First-principles data

| Compound | Space group | Functional | Calculated band gap with spin-orbit coupling [eV] |
|---|---|---|---|
| Sn5RhSr | P4/mmm | r²SCAN | 0.00 |